Simulation summary

compound; space group; case; functional; remark; result
zirconium carbide (ZrC); Fm-3m; K-for-Zr substitution; optB86b-vdW on r2SCAN geometries; not checked against measurements; solution energy (against bulk K and bulk Zr) 9.30 eV
amorphous GeSe; -; one Ar atom, at one cell's lowest site, centred 2.74 Å from the nearest atom of the undisturbed glass, closest contact Ar to Se 3.34 Å; r2SCAN on r2SCAN+rVV10 geometries; "not checked against measurements; a learned potential made the glass"; solution energy (from the free gas, negative if bound) 0.41 eV
titanium silicide (TiSi); Pnma; Mn-for-Ti substitution, chemical potentials bounded by the elemental phases or spontaneous vacancy formation, competing compounds not considered; optB86b-vdW on r2SCAN geometries; not checked against measurements; "solution energy (Ti-rich, Mn from bulk Mn) 1.80 eV; solution energy (Si-rich, Mn from bulk Mn) 0.26 eV"
AuAl2; Fm-3m; Na on Au's site, rich limits set by the pure elements or spontaneous vacancies, ignoring other compounds; optB86b-vdW on r2SCAN geometries; not checked against measurements; "solution energy (Au-rich, Na from bulk Na) 4.23 eV; solution energy (Al-rich, Na from bulk Na) 2.91 eV"
TiB2; P6/mmm; Sc on Ti's site, rich limits set by the pure elements or spontaneous vacancies, ignoring other compounds; optB86b-vdW on r2SCAN geometries; "not checked against measurements; may not be converged with the cell's size"; "solution energy (Ti-rich, Sc from bulk Sc) 0.53 eV; solution energy (B-rich, Sc from bulk Sc) -2.76 eV"
niobium nitride (Nb2N); P-31m; Cd-for-Nb substitution, chemical potentials bounded by the elemental phases or spontaneous vacancy formation, competing compounds not considered; RPBE on r2SCAN geometries; not checked against measurements; "solution energy (Nb-rich, Cd from bulk Cd) 3.10 eV; solution energy (N-rich, Cd from bulk Cd) 1.88 eV"
an extra Ca atom in silicon-rich hydrogenated amorphous silicon nitride (SiN:H) with 13% H; -; charge 0, mean over cells' lowest sites; DD-PBE0 on r2SCAN geometries; "not checked against measurements; the glass is a bond-switching model"; solution energy (against a free Ca atom) -2.67 eV
amorphous-phase GeS2; -; one H2O molecule, site of lowest insertion energy in one supercell, nearest atom of the unperturbed glass 2.41 Å from its center, tightest contact H–S 2.14 Å; r2SCAN+rVV10; "not checked against measurements; a learned potential made the glass; bonds of the glass change"; "solution energy (from the free gas, negative if bound) -0.67 eV; zero-point correction to the solution energy 0.10 eV"
TaSi2; P6222; Sn on Si's site; RPBE on r2SCAN geometries; not checked against measurements; solution energy (against bulk Sn and bulk Si) 1.77 eV
RuTi intermetallic; Pm-3m; K-for-Ru substitution, chemical potentials bounded by the elemental phases or spontaneous vacancy formation, competing compounds not considered; RPBE on r2SCAN geometries; not checked against measurements; "solution energy (Ru-rich, K from bulk K) 7.56 eV; solution energy (Ti-rich, K from bulk K) 6.08 eV"
Ni2Al3 intermetallic; P-3m1; Fe-for-Al substitution, most favorable crystallographically distinct site; RPBE on r2SCAN geometries; not checked against measurements; solution energy (against bulk Fe and bulk Al) 1.64 eV
iridium silicide (IrSi); Pnma; S at an interstitial site, lowest-energy configuration, first shell of S: 1 Si + 3 Ir, host Si no longer on lattice sites, S chemical potential from S2 gas; PBEsol on rescaled r2SCAN geometries; not checked against measurements; "solution energy (without zero-point energy) 2.08 eV; solution energy (with zero-point energy from r2SCAN) 2.14 eV"
tantalum nitride (Ta4N5); I4/m; Au at an interstitial site; PBEsol on r2SCAN geometries; "not checked against measurements; a lower, disordered structure isn't counted"; solution energy (against bulk Au) 5.88 eV
Ag atom dissolved interstitially in amorphous Si3N4; -; q = +1 e, Fermi level in mid-gap, arithmetic mean over the global-minimum sites of the cells; r²SCAN; "not checked against measurements; a learned potential made the glass; the guest binds to a flaw of the glass in some cells"; "solution energy (against bulk Ag) 1.59 eV; solution energy (against a free Ag atom) -1.28 eV"
Ru2Al3 intermetallic; I4/mmm; Br bound to the Ru vacancy, Br coordinated by 4 Ru and 5 Al, one Al displaced from its site onto the Ru sublattice, vacancy formation energy included, Br from HBr with H2 as by-product, removed Ru referenced to elemental Ru; RPBE on rescaled r2SCAN geometries; not checked against measurements; "solution energy (without zero-point energy) 4.93 eV; solution energy (with zero-point energy from r2SCAN) 4.94 eV"
nickel silicide (NiSi2); Fm-3m; C at an interstitial site, C incorporated from CH4 with loss of H2, at its preferred site coordinated to 3 Si and 1 Ni; r2SCAN+rVV10 on rescaled r2SCAN geometries; not checked against measurements; "solution energy (without zero-point energy) 4.72 eV; solution energy (with zero-point energy from r2SCAN) 4.18 eV"
cobalt silicide (CoSi); P2_13; Br bound to the Si vacancy, Br coordination: 7 Co + 6 Si, incl. E_f of the Si vacancy, μ_Br from Br2(g), μ_Si from elemental Si; RPBE on rescaled r2SCAN geometries; not checked against measurements; "solution energy (without zero-point energy) 5.36 eV; solution energy (with zero-point energy from r2SCAN) 5.39 eV"
RhAl; Pm-3m; Mn on Rh's site; PBEsol on r2SCAN geometries; not checked against measurements; solution energy (against bulk Mn and bulk Rh) 1.55 eV
WC; P-6m2; Re on W's site; RPBE on r2SCAN geometries; not checked against measurements; solution energy (against bulk Re and bulk W) 0.14 eV
Ti2CN; I41/amd; B trapped at a vacancy of C, B next to 6 Ti, including the vacancy's formation, B taken from α-rhombohedral B, removed C referred to the pure element; RPBE on rescaled r2SCAN geometries; not checked against measurements; solution energy (without zero-point energy) 0.88 eV
niobium silicide (NbSi2); P6_222; In-for-Nb substitution, chemical potentials bounded by the elemental phases or spontaneous vacancy formation, competing compounds not considered; PBEsol on r2SCAN geometries; not checked against measurements; "solution energy (Nb-rich, In from bulk In) 4.57 eV; solution energy (Si-rich, In from bulk In) 2.60 eV"
Zr_i in a-SiN:H ([H] = 20 at.%); -; charge state 0, averaged over the lowest-energy site in each cell; DD-PBE0 on r2SCAN geometries; "not checked against measurements; the glass is a bond-switching model; the guest binds to a flaw of the glass in some cells"; solution energy (against a free Zr atom) -6.28 eV
Mo atom dissolved interstitially in amorphous SrTiO3; -; q = +4 e, Fermi level in mid-gap, arithmetic mean over the global-minimum sites of the cells; HSE06 on r2SCAN geometries; "not checked against measurements; a learned potential made the glass"; solution energy (against a free Mo atom) -6.54 eV
Ni2Si; Pnma; Cr on Si's site; optB86b-vdW on r2SCAN geometries; not checked against measurements; solution energy (against bulk Cr and bulk Si) 2.13 eV